Task: estimate the PBE0-D3(BJ)//ωB97X-D3(BJ) result for the gas-phase ion-pair dissociation e⁻ + InHBr2 → InHBr⁺ + Br⁻ + e⁻ (remark: not checked against measurements).
Answer: thermochemical threshold at 0 K 7.38 eV

Q: What does r²SCAN give for a freestanding NW (wire axis ∥ [111], D = 1.55 nm) of rhodium aluminide (Pm-3m) (wire stoichiometry Al37Rh37, 74 atoms in the 1D unit cell) (remark: not checked against measurements)?
A: The energy per atom relative to the bulk crystal at 0 K is 0.482 eV atom⁻¹ and the excess energy normalized by the nominal surface area at 0 K is 2.27 J m-2.

Q: What does transition-state theory on optB88-vdW//r²SCAN+rVV10 give for the reaction SiH(NMe2)3 → SiH(NMe2)2* + NMe2* (SiH(NMe2)3 = tris(dimethylamino)silane) at a full inhibitor layer of (dimethylamino)trimethylsilane (bound by SiMe3(NMe2) → SiC5H14N* + ½ H2; 2.0 per nm²) on clean (110) surface of tungsten (1.48 nm² surface unit cell, gas-phase pressure of 10 Pa) (remark: not checked against measurements; an unconfirmed saddle; other bonds change too; the inhibitors move aside, over an unknown barrier; the product can fall back, so it assumes a further step that takes 1 s; with estimated vibrations)?
A: The log₁₀ of the net reaction rate per surface site (s⁻¹) at 150 °C, side reactions ignored is -25.5, the log₁₀ of the net reaction rate per surface site (s⁻¹) at 250 °C, side reactions ignored is -23.9 and the log₁₀ of the net reaction rate per surface site (s⁻¹) at 350 °C, side reactions ignored is -22.8.

Task: estimate the r²SCAN result for Pt on Hf's site in HfZrO4 (Pc) (net spin 1 μB at charge -5 and 0 μB at charge -6) (remark: it has rearranged away from the named sites; one charge is never the lowest (negative U); an unsure charge correction; this method missed its lab check).
Answer: (-6/-5) transition level above the valence band 3.39 eV and (-6/-5) transition level below the conduction band 1.07 eV

Task: estimate the optB88-vdW//rev-vdW-DF2 result for a cyclopentadienyl adlayer on Si-terminated NbSi2(10-12) (lateral cell area: 2.05 nm²) (remark: not checked against measurements).
Answer: mean energy of formation per adsorbate from CH4(g) and H2(g) at 0.5 per nm² 5.08 eV, mean energy of formation per adsorbate from CH4(g) and H2(g) at 1.0 per nm² 5.10 eV, mean energy of formation per adsorbate from CH4(g) and H2(g) at 1.5 per nm² 5.20 eV, mean energy of formation per adsorbate from CH4(g) and H2(g) at 2.0 per nm² 5.25 eV, mean energy of formation per adsorbate from CH4(g) and H2(g) at 2.4 per nm² 5.30 eV and mean energy of formation per adsorbate from CH4(g) and H2(g) at 3.4 per nm² 5.37 eV

Task: estimate the r²SCAN+rVV10 result for the reaction HfCp(NMe2)3 → C11H22HfN3* + H* (by C-H scission; HfCp(NMe2)3 = (cyclopentadienyl)tris(dimethylamido)hafnium) on Ru(0001), with a full layer of H in fcc hollows (1.01 nm² cell).
Answer: C–H separation at the saddle point for the bond that breaks 1.97 Å, lower limit on the imaginary-mode wavenumber at the TS 515 cm⁻¹ and zero-point vibrational energy (ZPVE) correction to the transition-state energy vs separated reactants -0.13 eV

Q: What does ωB97X-D3(BJ) give for the gas-phase reaction RuO4 + B(OH)(OSiH3)2 → RuO3(OB(OSiH3)2)(OH) (second reactant: a molecular model of boron's hydroxyl; surface modeled: silica) (remark: a species has a lower, rearranged form)?
A: The Hirshfeld partial charge on Ru in the reaction product is 1.07 e.

Task: estimate the ωB97X-D3(BJ) result for the homogeneous gas reaction in which SnCl2 and AlH3 swap ligands to yield SnHCl and AlH2Cl.
Answer: change in entropy from reactants to products at 298 K and 1 bar 14.6 J/(mol K) and zero-point energy difference (products minus reactants) 0.9 kJ/mol

Task: estimate the PBEsol result for Heusler Rh2CuSn (Fm-3m) (remark: not checked against measurements).
Answer: ballistic conductance per unit area across the (001) plane 0.586 ×10¹⁵ S/m², ballistic conductance per unit area across the (110) plane 0.536 ×10¹⁵ S/m², ballistic conductance per unit area across the (111) plane 0.556 ×10¹⁵ S/m² and mean ballistic G/A, averaged over all planes 0.557 ×10¹⁵ S/m²

Task: estimate the HSE06 on r²SCAN geometries result for an O atom (bonded to 4 In; 2.92 Å from the defect) at an O vacancy holding one H (charge -1; as H on metal; the missing O was bonded to 2 In, 1 Ga and 1 Zn; nearest metals Ga at 2.0 Å, In at 2.2 Å, In at 2.2 Å, Zn at 2.3 Å and In at 3.4 Å) in amorphous oxide with a metal composition of In:Ga:Zn = 5:1:3 (remark: such values missed their lab check; a learned potential made the glass; it may ionize in a larger cell; metals trap two of the electrons, and in HSE06 such forms are almost never as stable as charge +1).
Answer: NQCC C_Q for ¹⁷O -2.43 MHz

Q: What does RPBE on r²SCAN geometries give for substitutional B on the Ru site in amorphous Ru50Ta50 (sample mean, one value per site) (remark: not checked against measurements; a learned potential made the glass; some hops differ from the host atom's; only 2 sites gave a value; sites were chosen for an easy hop of the host's atom)?
A: The attractive interaction energy with a neighbouring Ru vacancy (negative if repulsive) is 0.21 eV.

Task: estimate the r²SCAN+rVV10 result for tetragonal (P42/nmc) ZrO2 with Al on 12.5% of the cation sites, Ti on 6.25% of the cation sites and compensating vacancies on 3.12% of the O sites (stress-free, one quasi-random Zr26Al4Ti2O62 cell) (remark: the tetragonal cell is distorted, and is tetragonal only on average).
Answer: average effective coordination number of Al 4.4, average length of bonds to Al 1.823 Å, average effective coordination number of Zr 6.4, average length of bonds to Zr 2.137 Å, average effective coordination number of Ti 4.6 and average length of bonds to Ti 1.909 Å

Q: What does LDA give for rutile-structured TiO2 with Ta-for-Ti and N-for-O substitutions (1 and 1, respectively, per 16-f.u. supercell) (most stable configuration found, cell and ions fully relaxed, Cm symmetry, ideal rutile axes (a ≤ b)) (remark: not checked against measurements; functionals disagree on how polar it is; undoped rutile TiO2 comes out much too soft; includes local shifts around the defects)?
A: The mean Ti polar displacement ⟨u_a⟩ is 0.009 Å, the average polar displacement of Ti along b is 0.009 Å and the average Ti polar off-centering along c is 0.000 Å.

Q: What does RPBE at r²SCAN's lattice give for a hydrogen–hydrogen defect pair (H_i–H_i) in anatase titania (I41/amd) (C2h center carrying a charge of +2)?
A: The defect bond length d_H-O (2nd shortest) is 0.981 Å, the H···O separation between the other hydrogen of the defect's pair and the closest acceptor it faces is 2.162 Å, the length of the shortest H–O bond at the defect center is 0.981 Å and the r(H···O) (one H of the defect's pair, nearest acceptor it faces) is 2.162 Å.

Q: What does optB88-vdW//r²SCAN+rVV10 give for tricarbonyl(trimethylenemethane)ruthenium adsorbed on a full inhibitor layer of trimethoxy(propyl)silane (bound by Si(nPr)(OMe)3 → SiC5H13O2* + CH2O* + ½ H2; 2.0 per nm²), less one molecule per cell, on clean (110) surface of molybdenum (slab cell with a surface area of 1.54 nm²) (remark: not checked against measurements; the adsorbed molecule has taken so much charge that it has all but reacted)?
A: The ΔE_ads for the molecularly adsorbed state (negative = stable) is -4.69 eV.

Q: What does r²SCAN give for an added Ru atom in a-Al2SiO5 (E_F = E_CBM − E_g/2) (remark: not checked against measurements; a learned potential made the glass; a higher charge may be more stable)?
A: The minimum-energy charge state q is 0.00 e.